Computed values

B2GP-PLYP-D3(BJ)//ωB97X-D3(BJ) gives the gas-phase ion-pair formation e⁻ + ZnMe(OPh) → ZnMe⁺ + OPh⁻ + e⁻ (remark: not checked against measurements) a 0 K thermochemical threshold energy of 8.21 eV.

HSE06-D3(BJ)//r²SCAN+rVV10 predicts that the reaction Ti(hfac)3* + Hhfac(g) → Ti(hfac)4* + H* (on O) at a top Ti atom (originally bonded to 5 O) on bare rutile TiO2(110) (1.15 nm² cell) (remark: not checked against measurements; a state may be metastable; crowded by its periodic images; sensitive to the slab's thickness) has a reaction energy of ligand uptake of -0.10 eV.

ωB97M-V/C-PCM//B3LYP-D4 predicts that the aqueous reaction H2O2 + [Si(OH)3(OAl(OH)3)]⁻ → [Al(OH)3(OOH)]⁻ + Si(OH)4 (1 mol dm⁻³ in pure water, undissociated forms, no explicit solvent) (remark: checked against only a few measurements) has a free-energy change ΔG from reactants to products at 25 °C of 34.4 kJ/mol.

HSE06 on r²SCAN geometries predicts that the four-layer hexagonal inclusion on (111) in BN (No. 216) (both interfaces combined, period 52 Å) (remark: not checked against measurements; a shift away from the gap comes only from the repetition) has a calculated bandgap narrowing of 0.055 eV, a valence band maximum relative to that of the perfect crystal of 0.088 eV and a CBM shift relative to the perfect crystal of 0.033 eV.

r²SCAN predicts that Ho-doped polar orthorhombic Hf0.5Zr0.5O2 (Pca2₁) with Ho on 6.25% of cation sites and charge-compensating vacancies on 1.56% of O sites (σ = 0, single SQS configuration, Hf15Zr15Ho2O63) (remark: not checked against measurements) has an average high-frequency dielectric constant ε_∞ of 4.80.

PBE0-D3(BJ)//ωB97X-D3(BJ) gives the gas-phase ion-pair formation e⁻ + AcOtBu → tBu⁺ + OAc⁻ + e⁻ (parent molecule: tert-butyl acetate) (remark: not checked against measurements) a 0 K thermochemical threshold energy of 7.16 eV.

r²SCAN-D4//ωB97X-D3(BJ) gives dissociative electron attachment to gas-phase RuCl2(CO)4 yielding Cl⁻ and RuCl(CO)4 (remark: not checked against measurements) a 0 K thermochemical threshold energy of -0.51 eV.

scalar-relativistic Hartree-Fock predicts that the Zn–Lu pair (neutral atoms, isolated) (zero of energy at infinitely separated atoms, lowest electronic state obtained) (remark: not checked against measurements) has an interaction potential at an internuclear distance of 0.35 Å of 7563.9 eV, an interaction potential at an internuclear distance of 0.4 Å of 5076.9 eV, an interaction potential at an internuclear distance of 0.45 Å of 3534.9 eV, an interaction potential at an internuclear distance of 0.5 Å of 2531.1 eV, an interaction potential at an internuclear distance of 0.6 Å of 1358.3 eV and an interaction potential at an internuclear distance of 0.7 Å of 739.1 eV.

ωB97M-V//ωB97X-D3(BJ) gives electron-induced dipolar dissociation (DD) of an isolated OsBr molecule into Os⁺ and Br⁻ (remark: not checked against measurements; includes a large, rough spin-orbit shift) a 0 K thermochemical threshold energy of 8.20 eV.

detailed balance with unit sticking on optB88-vdW//rev-vdW-DF2 predicts that surface-bound Al(2,4-pentanedionate)(CH3)2 on Al3Sc (111), Al/Sc-terminated (acac: acetylacetonate) (remark: the same calculation in rev-vdW-DF2 missed its lab check on binding energies) has a common logarithm of the desorption rate coefficient k_des in s⁻¹ at 200 °C of 2.7, a common logarithm of the desorption rate coefficient k_des in s⁻¹ at 300 °C of 5.7 and a common logarithm of the desorption rate coefficient k_des in s⁻¹ at 400 °C of 7.8.

PBE0-D3(BJ) gives the gas-phase reaction Te(OtBu)2 + NH3 → Te(NH2)(OtBu) + tBuOH (remark: not checked against measurements; the barrier from the reactants' complex may be much higher) a one-step barrier height in enthalpy at 298 K with respect to the free reactants of 77.7 kJ/mol and a ΔS‡ (298 K, 1 bar), one step, relative to separated reactants of -154 J/(mol K).

rev-vdW-DF2 gives a 3-atom Re cluster on graphene (unreacted with the surface) (remark: the same calculation in r2SCAN+rVV10 missed its lab check; the flat form isn't level) an energy of the heaped or upright form less the flat-lying form of -0.60 eV.

r²SCAN gives a Zn atom (bonded to 4 O at 1.86 to 2.11 Å) in amorphous In-Ga-Zn-O (In:Ga:Zn = 2:1:1) (defect-free, melt-quenched sample 3) (remark: such values missed their lab check; a learned potential made the glass; the sign means little, as η is near 1) a ⁶⁷Zn quadrupole coupling C_Q (eQV_zz/h) of -26.0 MHz and an EFG asymmetry parameter η of 0.90.

PW6B95-D3(BJ)//ωB97X-D3(BJ) gives the exchange reaction WF6(g) + Si2H6(g) → WHF5(g) + SiH3SiH2F(g) (remark: not checked against measurements) an activation enthalpy ΔH‡ at 298 K for the singlet pathway from isolated reactants of 102.4 kJ/mol.

HSE06 on r²SCAN geometries gives an O atom (neighbours Ga at 1.81 Å (which has 3 O), Zn at 1.94 Å (4 O), Zn at 1.95 Å (4 O); 2.88 Å from the defect) at an O vacancy (charge +1; the missing O was bonded to 2 Ga and 1 Zn; nearest metals Ga at 1.7 Å, Ga at 1.8 Å, Zn at 3.3 Å, Ga at 3.9 Å and In at 3.9 Å) in amorphous InGaZnO4 with a low mass density of 5.24 g cm⁻³ (remark: not checked against measurements; a learned potential made the glass; this form is never the stable one in HSE06) a ¹⁷O isotropic hyperfine coupling constant of -39.6 MHz, a smallest-magnitude principal value of the ¹⁷O hyperfine tensor of -29.7 MHz, a ¹⁷O hyperfine tensor eigenvalue of second-largest magnitude of -29.9 MHz and a largest-magnitude ¹⁷O A-tensor principal component of -59.2 MHz.

ωB97M-V//ωB97X-D3(BJ) gives the gas-phase reaction Hf(CH3)2Cp2 + SiF(OSiH3)3 → Hf(CH3)Cp2F + Si(CH3)(OSiH3)3 (second reactant: a molecular model of a fluoride; surface modeled: silica) (remark: not checked against measurements) an activation enthalpy ΔH‡ at 298 K for the singlet pathway from isolated reactants of 73.0 kJ/mol.

r²SCAN+rVV10 predicts that a freestanding (001)-oriented Hf0.5Zr0.5O2 thin film 6 cation layers thick, cut from the ferroelectric orthorhombic Pca2_1 phase (polar axis c, Hf and Zr in alternate planes, with 1 × (O replaced by N on the positive face and H⁺ added on the negative face) per 26 Å² cell) (remark: not checked against measurements) has a projection of the mid-slab polar displacement onto its bulk direction, normalized by the bulk magnitude of 108 %, a modulus of the in-plane polar displacement u_IP (cations relative to anions, slab centre) of 0.010 Å and a cation off-centring towards the positive face, measured relative to the anions at the film centre of 0.312 Å.

r²SCAN+rVV10//rev-vdW-DF2 gives CH2C(O)O/Ru(10-15) (remark: the same calculation in rev-vdW-DF2 missed its lab check) a formation energy w.r.t. CH4(g) + H2O(g) + H2(g) of 1.22 eV.

r²SCAN + T-matrix and Boltzmann transport predicts that vanadium incorporated on the aluminum sublattice in zinc-blende AlAs (uncharged, 2 unpaired e⁻) (remark: this method missed its lab check; leaves out scattering by the defect's spin or reorientation) has a n_defect for a 10% reduction in κ_L at 300 K of 1e+19 per cm³ and a n_defect for a 50% reduction in κ_L at 300 K of 1.5e+20 per cm³.

RPBE gives the La adatom on LaSi2(112) (ThSi2-type, Si-terminated) (ideal surface with the energetically preferred termination) (remark: the same calculation in r2SCAN missed its lab check on pure metals' adatoms; uses lower magnetic states in which it wasn't relaxed; this ideal face wouldn't be stable in equilibrium) a migration energy perpendicular to [-110] of 1.09 eV and an E_a of diffusion ⊥ [-110], formation energy included, stoichiometric crystal at 300 °C of 3.90 eV.

LDA predicts that O-doped wurtzite AlN with O on 6.25% of anion sites and charge-compensating vacancies on 2.08% of cation sites ((0001) film under 0% biaxial epitaxial strain, Al47N45O3 cell) (remark: not checked against measurements) has an a of 3.089 Å and a c-axis lattice constant of 4.933 Å.

r²SCAN predicts that wurtzite Al0.75Sc0.25N containing 16.7 at.% lanthanum relative to total cations ((0001)-oriented film at 0% biaxial strain, single Al28Sc12La8N48 special quasirandom structure) (remark: the same calculation in r2SCAN+rVV10 missed its lab check) has an electromechanical coupling factor kt² of 10.8 %.

r²SCAN+rVV10 predicts that antipolar Pbca-ZrO2 with 4.69% O-site vacancies that are not charge-compensated (σ = 0, Zr32O61 supercell) has a unit-cell volume per cation site of 33.46 Å³.

r²SCAN-D4/SMD//B3LYP-D4 predicts that the breaking of the Si-N bond by F⁻(aq) in silicon nitride modeled as the cluster Si(OH)3-NHSiH3 (extra explicit waters: 3, etchant: 1 M, mechanism: associative) (remark: this method missed its lab check; ωB97M-V's Si-N barriers are far below those from measured etch rates) has a ΔG‡ at 25 °C (maximum rise in G from the reactants or any prior minimum) of 48.3 kJ/mol and a log10(k_Eyring/s⁻¹) per bond at 25 °C with 1 mol/L etchant of 4.3.